DFT results

fcc Rh, pressure: 6 GPa / PBE / average DOS within approximately ±0.2 eV of the Fermi level: 1.137 states/eV per atom / average band velocity magnitude at EF: 6.939 10⁵ m/s